DFT results

Task: estimate the r2SCAN+rVV10 shifted to the HSE06 gap result for C$_8$H$_4$BrNO$_3$ (Pna2$_1$).
Answer: onset of direct absorption at 1 per μm 3.58 eV, computed onset above band gap 0.00 eV, onset of direct absorption at 10 per μm 3.61 eV, direct absorption at 589 nm 0.00 per μm and efficiency of an ideal solar cell 0.5 μm thick by direct absorption 1.0 %

Q: What does r2SCAN+rVV10 shifted to the HSE06 gap give for Ac$_6$MnSi$_2$S$_{14}$ (P3)?
A: The onset of direct absorption at 1 per μm is 3.38 eV, the computed onset above band gap is 0.67 eV, the onset of direct absorption at 10 per μm is 4.05 eV, the direct absorption at 589 nm is 0.00 per μm and the efficiency of an ideal solar cell 0.5 μm thick by direct absorption is 3.3 %.

Task: estimate the r2SCAN+rVV10 shifted to the HSE06 gap result for Cs$_2$HfCl$_5$F (I4mm).
Answer: onset of direct absorption at 1 per μm 5.68 eV, computed onset above band gap 0.13 eV, onset of direct absorption at 10 per μm 5.95 eV, direct absorption at 589 nm 0.00 per μm and efficiency of an ideal solar cell 0.5 μm thick by direct absorption 0.0 %

Task: estimate the r2SCAN shifted to the HSE06 gap with spin–orbit coupling result for CsTlPbF$_4$ (I4mm).
Answer: onset of direct absorption at 1 per μm 3.65 eV, computed onset above band gap 0.00 eV, onset of direct absorption at 10 per μm 4.45 eV, direct absorption at 589 nm 0.00 per μm and efficiency of an ideal solar cell 0.5 μm thick by direct absorption 0.7 %

Q: What does r2SCAN+U shifted to the HSE06 gap give for Li$_2$MgMnBr$_6$ (R3)?
A: The onset of direct absorption at 1 per μm is 4.93 eV, the computed onset above band gap is 0.11 eV, the onset of direct absorption at 10 per μm is 5.34 eV, the direct absorption at 589 nm is 0.00 per μm and the efficiency of an ideal solar cell 0.5 μm thick by direct absorption is 0.0 %.

Q: What does r2SCAN+rVV10 shifted to the HSE06 gap give for C$_{10}$H$_{12}$O$_4$S (P2$_1$)?
A: The onset of direct absorption at 1 per μm is 5.27 eV, the computed onset above band gap is 0.03 eV, the onset of direct absorption at 10 per μm is 5.27 eV, the direct absorption at 589 nm is 0.00 per μm and the efficiency of an ideal solar cell 0.5 μm thick by direct absorption is 0.0 %.

Task: estimate the r2SCAN+rVV10 shifted to the HSE06 gap result for C$_5$H$_9$N$_2$O$_8$Tm (C222$_1$) (remark: 4f levels left out).
Answer: onset of direct absorption at 1 per μm 6.42 eV, computed onset above band gap 0.10 eV, onset of direct absorption at 10 per μm 6.78 eV, direct absorption at 589 nm 0.00 per μm and efficiency of an ideal solar cell 0.5 μm thick by direct absorption 0.0 %

Task: estimate the r2SCAN+U shifted to the HSE06 gap result for manganese(III) arsenate (MnAsO$_4$) (Cmmm).
Answer: onset of direct absorption at 1 per μm 3.61 eV, computed onset above band gap 0.01 eV, onset of direct absorption at 10 per μm 4.60 eV, direct absorption at 589 nm 0.00 per μm and efficiency of an ideal solar cell 0.5 μm thick by direct absorption 0.8 %

Q: What does r2SCAN shifted to the HSE06 gap give for Pb2MgNpO8 (Cmmm)?
A: The onset of direct absorption at 1 per μm is 3.66 eV, the computed onset above band gap is 0.69 eV, the onset of direct absorption at 10 per μm is 4.11 eV, the direct absorption at 589 nm is 0.00 per μm and the efficiency of an ideal solar cell 0.5 μm thick by direct absorption is 1.4 %.

Q: What does r2SCAN+U shifted to the HSE06 gap give for vanadium(II) oxide (VO) (Pmmn)?
A: The onset of direct absorption at 1 per μm is 3.78 eV, the computed onset above band gap is 0.63 eV, the onset of direct absorption at 10 per μm is 4.31 eV, the direct absorption at 589 nm is 0.00 per μm and the efficiency of an ideal solar cell 0.5 μm thick by direct absorption is 0.3 %.

Task: estimate the r2SCAN shifted to the HSE06 gap result for Pr$_2$Ti$_3$O$_8$Cl$_2$ (Pbcn) (remark: 4f levels left out).
Answer: onset of direct absorption at 1 per μm 4.73 eV, computed onset above band gap 0.02 eV, onset of direct absorption at 10 per μm 5.30 eV, direct absorption at 589 nm 0.00 per μm and efficiency of an ideal solar cell 0.5 μm thick by direct absorption 0.0 %

Q: What does r2SCAN+rVV10 shifted to the HSE06 gap give for K$_2$Mg$_2$SeS$_2$ (C2/m)?
A: The onset of direct absorption at 1 per μm is 3.93 eV, the computed onset above band gap is 1.20 eV, the onset of direct absorption at 10 per μm is 4.55 eV, the direct absorption at 589 nm is 0.00 per μm and the efficiency of an ideal solar cell 0.5 μm thick by direct absorption is 2.3 %.

Task: estimate the r2SCAN+rVV10 shifted to the HSE06 gap result for C$_6$H$_{10}$O$_5$ (P2$_1$).
Answer: onset of direct absorption at 1 per μm 6.51 eV, computed onset above band gap 0.09 eV, onset of direct absorption at 10 per μm 7.69 eV, direct absorption at 589 nm 0.00 per μm and efficiency of an ideal solar cell 0.5 μm thick by direct absorption 0.0 %

Task: estimate the r2SCAN shifted to the HSE06 gap result for RbUTaO6 (Imma).
Answer: onset of direct absorption at 1 per μm 4.18 eV, computed onset above band gap 0.60 eV, onset of direct absorption at 10 per μm 4.42 eV, direct absorption at 589 nm 0.00 per μm and efficiency of an ideal solar cell 0.5 μm thick by direct absorption 0.0 %

Task: estimate the r2SCAN+rVV10 shifted to the HSE06 gap result for K4BrCl3 (Cmmm).
Answer: onset of direct absorption at 1 per μm 6.19 eV, computed onset above band gap 0.10 eV, onset of direct absorption at 10 per μm 7.03 eV, direct absorption at 589 nm 0.00 per μm and efficiency of an ideal solar cell 0.5 μm thick by direct absorption 0.0 %

Q: What does r2SCAN+rVV10 shifted to the HSE06 gap give for RaPbCl$_4$ (P4/mmm)?
A: The onset of direct absorption at 1 per μm is 4.71 eV, the computed onset above band gap is 0.49 eV, the onset of direct absorption at 10 per μm is 5.79 eV, the direct absorption at 589 nm is 0.00 per μm and the efficiency of an ideal solar cell 0.5 μm thick by direct absorption is 0.0 %.

Task: estimate the r2SCAN+U shifted to the HSE06 gap result for SrFe$_2$(PO$_4$)$_2$ (P2$_1$/c).
Answer: onset of direct absorption at 1 per μm 4.41 eV, computed onset above band gap 0.39 eV, onset of direct absorption at 10 per μm 6.11 eV, direct absorption at 589 nm 0.00 per μm and efficiency of an ideal solar cell 0.5 μm thick by direct absorption 0.0 %

Q: What does r2SCAN+U shifted to the HSE06 gap give for vanadium trifluoride (VF$_3$) (C2/c)?
A: The onset of direct absorption at 1 per μm is 3.41 eV, the computed onset above band gap is 0.21 eV, the onset of direct absorption at 10 per μm is 3.45 eV, the direct absorption at 589 nm is 0.00 per μm and the efficiency of an ideal solar cell 0.5 μm thick by direct absorption is 1.6 %.

Task: estimate the r2SCAN+U shifted to the HSE06 gap result for MgFeVMo$_3$O$_{14}$ (P2$_1$).
Answer: onset of direct absorption at 1 per μm 3.87 eV, computed onset above band gap 0.16 eV, onset of direct absorption at 10 per μm 4.11 eV, direct absorption at 589 nm 0.00 per μm and efficiency of an ideal solar cell 0.5 μm thick by direct absorption 0.2 %

Task: estimate the r2SCAN+rVV10 shifted to the HSE06 gap result for CdSnBr$_4$ (C2/m).
Answer: onset of direct absorption at 1 per μm 3.50 eV, computed onset above band gap 0.54 eV, onset of direct absorption at 10 per μm 3.76 eV, direct absorption at 589 nm 0.00 per μm and efficiency of an ideal solar cell 0.5 μm thick by direct absorption 1.1 %

Task: estimate the r2SCAN+rVV10 shifted to the HSE06 gap result for TlBCl$_4$ (P-42$_1$c).
Answer: onset of direct absorption at 1 per μm 5.78 eV, computed onset above band gap 0.01 eV, onset of direct absorption at 10 per μm 6.04 eV, direct absorption at 589 nm 0.00 per μm and efficiency of an ideal solar cell 0.5 μm thick by direct absorption 0.0 %

Task: estimate the r2SCAN shifted to the HSE06 gap result for Cs$_2$RbNpF$_8$ (I-4m2).
Answer: onset of direct absorption at 1 per μm 5.26 eV, computed onset above band gap 1.90 eV, onset of direct absorption at 10 per μm 5.61 eV, direct absorption at 589 nm 0.00 per μm and efficiency of an ideal solar cell 0.5 μm thick by direct absorption 0.2 %

Task: estimate the r2SCAN shifted to the HSE06 gap result for Rb$_2$Y$_2$NpO$_6$ (C2/m).
Answer: onset of direct absorption at 1 per μm 4.64 eV, computed onset above band gap 1.05 eV, onset of direct absorption at 10 per μm 6.69 eV, direct absorption at 589 nm 0.00 per μm and efficiency of an ideal solar cell 0.5 μm thick by direct absorption 0.1 %

Task: estimate the r2SCAN shifted to the HSE06 gap result for Cs$_2$NaGa$_3$F$_{12}$ (R-3m).
Answer: onset of direct absorption at 1 per μm 8.29 eV, computed onset above band gap 0.26 eV, onset of direct absorption at 10 per μm 9.07 eV, direct absorption at 589 nm 0.00 per μm and efficiency of an ideal solar cell 0.5 μm thick by direct absorption 0.0 %

Task: estimate the r2SCAN shifted to the HSE06 gap result for Rb5Hf2F13 (C2/m).
Answer: onset of direct absorption at 1 per μm 8.85 eV, computed onset above band gap 0.47 eV, onset of direct absorption at 10 per μm 9.68 eV, direct absorption at 589 nm 0.00 per μm and efficiency of an ideal solar cell 0.5 μm thick by direct absorption 0.0 %

Task: estimate the r2SCAN+rVV10 shifted to the HSE06 gap result for Cs$_2$CuNbS$_4$ (Fddd).
Answer: onset of direct absorption at 1 per μm 3.39 eV, computed onset above band gap 0.42 eV, onset of direct absorption at 10 per μm 3.47 eV, direct absorption at 589 nm 0.00 per μm and efficiency of an ideal solar cell 0.5 μm thick by direct absorption 1.5 %

Q: What does r2SCAN+U shifted to the HSE06 gap give for Rb$_2$KUBr$_6$ (C2/m)?
A: The onset of direct absorption at 1 per μm is 3.18 eV, the computed onset above band gap is 0.31 eV, the onset of direct absorption at 10 per μm is 3.36 eV, the direct absorption at 589 nm is 0.00 per μm and the efficiency of an ideal solar cell 0.5 μm thick by direct absorption is 2.6 %.

Task: estimate the r2SCAN shifted to the HSE06 gap result for SmMoO$_4$Cl (C2/m) (remark: 4f levels left out).
Answer: onset of direct absorption at 1 per μm 4.53 eV, computed onset above band gap 0.62 eV, onset of direct absorption at 10 per μm 5.14 eV, direct absorption at 589 nm 0.00 per μm and efficiency of an ideal solar cell 0.5 μm thick by direct absorption 0.0 %

Q: What does r2SCAN shifted to the HSE06 gap give for BaErReN4 (P21/m) (remark: 4f levels left out)?
A: The onset of direct absorption at 1 per μm is 3.58 eV, the computed onset above band gap is 0.42 eV, the onset of direct absorption at 10 per μm is 3.92 eV, the direct absorption at 589 nm is 0.00 per μm and the efficiency of an ideal solar cell 0.5 μm thick by direct absorption is 1.1 %.

Task: estimate the r2SCAN shifted to the HSE06 gap result for SrMnOS (Pnma).
Answer: onset of direct absorption at 1 per μm 3.86 eV, computed onset above band gap 0.24 eV, onset of direct absorption at 10 per μm 4.09 eV, direct absorption at 589 nm 0.00 per μm and efficiency of an ideal solar cell 0.5 μm thick by direct absorption 0.3 %

Q: What does r2SCAN+rVV10 shifted to the HSE06 gap give for C5H5Br2N (Pca21)?
A: The onset of direct absorption at 1 per μm is 3.67 eV, the computed onset above band gap is 0.09 eV, the onset of direct absorption at 10 per μm is 3.92 eV, the direct absorption at 589 nm is 0.00 per μm and the efficiency of an ideal solar cell 0.5 μm thick by direct absorption is 0.7 %.

Task: estimate the r2SCAN shifted to the HSE06 gap result for Rb$_3$Li$_2$F$_5$ (I4/mmm).
Answer: onset of direct absorption at 1 per μm 8.44 eV, computed onset above band gap 0.20 eV, onset of direct absorption at 10 per μm 9.73 eV, direct absorption at 589 nm 0.00 per μm and efficiency of an ideal solar cell 0.5 μm thick by direct absorption 0.0 %